Computed values

Q: What does r²SCAN on r²SCAN+rVV10 geometries give for F-doped 2H-MoSe2 (P63/mmc, 6.25% of Se sites substituted, 2.0×10²¹ cm⁻³) (bulk layered crystal, periodic neutral dopants, undoped r2SCAN+rVV10 lattice, site symmetry m, no SOC) (remark: not checked against measurements; another form is close in energy, and other methods may prefer it)?
A: The shift on doping of the fourth-lowest level into which the conduction band edge splits (majority spin) is 0.106 eV, the spectral weight of the fourth-lowest level into which the conduction band edge splits (majority spin) is 17 %, the shift on doping of the fifth-lowest level into which the conduction band edge splits (majority spin) is 0.219 eV and the spectral weight of the fifth-lowest level into which the conduction band edge splits (majority spin) is 21 %.

Q: What does DFT-HSE06 give for Sr on W's site in WO3 (P21/c)?
A: The maximum stable charge state is 4 e and the lowest stable net charge is -4 e.